r²SCAN+rVV10 run on a-Si3N4 with 4.3 NH2/nm² and 4.3 NH/nm², reaction N-H* + Ir(MeCp)(chd) → N-Ir(chd)* + MeCpH (Ir(MeCp)(chd) = (1,3-cyclohexadiene)(methylcyclopentadienyl)iridium), supercell area of 1.16 nm² (remark: not checked against measurements; includes a surface proton's move; its edge-sharing tetrahedra may be unusually reactive; one patch of a glass that a learned potential made; the slab has a lower form) finished: reaction energy (from the separated reactants to the adsorbed products) = 0.21 eV, reaction energy (from the separated reactants to the separated products) = 0.83 eV, desorption energy of the gaseous product = 0.61 eV
transition-state theory on ωB97M-V//r²SCAN+rVV10 run on methylated a-SiO2 (SiOCH model) with 2.8 Si-CH3 and 1.4 OH per nm², reaction O-H* + Cu(hfac)2 → O-Cu(hfac)* + Hhfac (Cu(hfac)2 = bis(hexafluoroacetylacetonato)copper) at a full inhibitor layer of (dimethylamino)trimethylsilane (bound by SiMe3(NMe2) + H* → SiC3H9* + C2H7N; 0.7 per nm²), surface cell area 1.45 nm², p = 10 Pa (remark: not checked against measurements; crowded by its periodic images; no saddle was found; one patch of a glass that a learned potential made; the products lie above the transition state; the slab may have a lower form; with estimated vibrations) finished: log10 of the net rate per site in s⁻¹, ignoring competing reactions (150 °C) = -9.5, log10 of the net rate per site in s⁻¹, ignoring competing reactions (250 °C) = -7.1, log10 of the net rate per site in s⁻¹, ignoring competing reactions (350 °C) = -5.5
transition-state theory on rev-vdW-DF2//r²SCAN+rVV10 run on amorphous HfO2 with 6.7 OH/nm², reaction O-H* + HfCp(OMe)3 → O-Hf(C5H5)(OMe)2* + MeOH (HfCp(OMe)3 = (cyclopentadienyl)trimethoxohafnium) at a full inhibitor layer of acetic acid (bound by AcOH + OH* → C2H3O2* + H2O; 6.7 per nm²), less one molecule per cell,, surface cell area 1.19 nm², p = 10 Pa (remark: not checked against measurements; a spectator ligand has slipped on or left its metal; an unconfirmed saddle; one patch of a glass that a learned potential made; other bonds change too; with estimated vibrations) finished: log10 of the net rate per site in s⁻¹, ignoring competing reactions (150 °C) = -10.3, log10 of the net rate per site in s⁻¹, ignoring competing reactions (250 °C) = -9.8, log10 of the net rate per site in s⁻¹, ignoring competing reactions (350 °C) = -9.4
r²SCAN+rVV10 run on clean (0001) facet of Ru, bis(ethylcyclopentadienyl)ruthenium adsorbed on a full inhibitor layer of imidazole (bound by imidazole → C3H3N2* + ½ H2; 4.4 per nm²), supercell area of 1.57 nm² finished: shortest distance from the molecule's H to an inhibitor's N = 2.28 Å, height of the precursor's Ru above the undisturbed layer's top heavy atom = 2.2 Å, net Bader charge of the adsorbed molecule = 0.09 e
transition-state theory on rev-vdW-DF2//r²SCAN+rVV10 run on clean (110) facet of W, reaction Hf(MeCp)2Me2 → C14H19Hf* + H* (by C-H scission; Hf(MeCp)2Me2 = dimethylbis(methylcyclopentadienyl)hafnium) at a full inhibitor layer of aniline (bound by aniline → C6H6N* + ½ H2; 2.7 per nm²), surface cell area 1.48 nm², p = 10 Pa (remark: not checked against measurements; with estimated vibrations) finished: Arrhenius activation energy of the reaction from the adsorbed state (250 °C) = 1.04 eV, log10 of the rate constant of the reaction from the adsorbed state in s⁻¹ (250 °C) = 1.3, log10 of the reverse rate constant in s⁻¹ (250 °C) = 5.9, log10 of the reaction probability per collision (250 °C) = -10.9
r²SCAN+rVV10 run on clean (111) facet of Cu, tricarbonyl(trimethylenemethane)ruthenium adsorbed on a full inhibitor layer of p-toluidine (bound by toluidine → C7H8N* + ½ H2; 4.0 per nm²), supercell area of 1.48 nm² (remark: not checked against measurements) finished: molecular adsorption energy (negative if bound) = -0.43 eV
transition-state theory on ωB97M-V//r²SCAN+rVV10 run on amorphous Al2O3 with 7.2 OH/nm², reaction [C6H6N]* + ZnEt2 → Et* + [C6H6N]ZnEt (ZnEt2 = diethylzinc) at a full inhibitor layer of aniline (bound by aniline + OH* → C6H6N* + H2O; 4.5 per nm²), surface cell area 1.11 nm², p = 10 Pa (remark: not checked against measurements; a higher saddle may lie on the way; one patch of a glass that a learned potential made; the slab has a lower form; with estimated vibrations) finished: log10 of the net rate per site in s⁻¹, ignoring competing reactions (150 °C) = -23.3, log10 of the net rate per site in s⁻¹, ignoring competing reactions (250 °C) = -19.1, log10 of the net rate per site in s⁻¹, ignoring competing reactions (350 °C) = -16.2
transition-state theory on r²SCAN+rVV10 run on clean (100) surface of TiN, reaction MoO2(acac)2 → C10H13MoO6* + H* (by C-H scission, with the H going to the surface's N; MoO2(acac)2 = bis(acetylacetonato)dioxomolybdenum), surface cell area 1.78 nm², p = 10 Pa (remark: this method missed its lab check on sticking probabilities; crowded by its periodic images; the adsorbed molecule has a nearly broken bond; with estimated vibrations) finished: log10 of the prefactor of the reaction from the adsorbed state in s⁻¹ (250 °C) = 11.5, log10 of the rate constant of the reaction from the adsorbed state in s⁻¹ (250 °C) = 2.3
HSE06-D3(BJ)//r²SCAN+rVV10 run on amorphous MoO3 with 4.1 OH per nm² (a model of molybdenum's native oxide), reaction MoCl5 → MoCl4* + Cl* at a full inhibitor layer of acetic acid (bound by AcOH + OH* → C2H3O2* + H2O; 4.1 per nm²), less one molecule per cell,, 1.46 nm² cell (remark: not checked against measurements; a structure isn't fully relaxed; from a constrained structure, not a true saddle; its electronic state is in doubt; may be too low, as electrons probably enter the slab's coarsely sampled conduction band; one patch of a glass that a learned potential made; the reference layer relaxed to a lower form) finished: transition-state energy (relative to the separated reactants) = -0.51 eV, shift of the transition-state energy by the inhibitor (inhibited less uninhibited surface, each at its best site) = -0.09 eV
r²SCAN+rVV10 run on clean (110) facet of Mo, MoCl5 adsorbed on a full inhibitor layer of phenylphosphonic acid (bound by PhPO3H2 → PC6H6O3* + ½ H2; 2.0 per nm²), less one molecule per cell,, supercell area of 1.54 nm² finished: shortest distance from the molecule's Cl to the surface's Mo = 2.49 Å, shortest distance from the molecule's Mo to the surface's Mo = 2.57 Å, height of the precursor's Mo above the undisturbed layer's top heavy atom = -2.1 Å, net Bader charge of the adsorbed molecule = -1.96 e
HSE06-D3(BJ)//r²SCAN+rVV10 run on (0001) facet of hexagonal La2O3 bearing 10.0 hydroxyl (OH) groups per square nanometer, reaction O-H* + MoCl5 → O-MoCl4* + HCl at a full inhibitor layer of butanethiol (bound by BuSH + OH* → C4H9S* + H2O; 5.8 per nm²), less one molecule per cell,, supercell area of 1.20 nm² (remark: not checked against measurements; the slab has a lower form; the surface has many forms, and lower ones may exist) finished: reaction energy (from the separated reactants to the separated products) = -0.97 eV
transition-state theory on r²SCAN+rVV10 run on clean (0001) facet of Co, reaction Ru(EtCp)2 → Ru(EtCp)* + EtCp* (Ru(EtCp)2 = bis(ethylcyclopentadienyl)ruthenium) at a full inhibitor layer of butylphosphonic acid (bound by BuPO3H2 → PC4H10O3* + ½ H2; 5.4 per nm²), less one molecule per cell,, surface cell area 1.47 nm², p = 10 Pa (remark: not checked against measurements; a surface atom is drawn up, over an unknown barrier; from a constrained structure, not a true saddle; the final products' energy is unknown; with estimated vibrations) finished: log10 of the net rate per site in s⁻¹, ignoring competing reactions (150 °C) = -60.3, log10 of the net rate per site in s⁻¹, ignoring competing reactions (250 °C) = -49.0, log10 of the net rate per site in s⁻¹, ignoring competing reactions (350 °C) = -41.3
HSE06-D3(BJ)//r²SCAN+rVV10 run on AlN(0001), with NH2 on three in four of the top Al atoms and NH3 on the rest, carrying the product of Mo(cht)(CO)3 → Mo(cht)(CO)2* + CO, reaction Mo(cht)(CO)2* + H2 → Mo(cht)(CO)2(H2) (which leaves the surface), 1.00 nm² cell (remark: not checked against measurements; the polar slab has an unscreened field) finished: reaction energy (from the separated reactants to the separated products) = 0.49 eV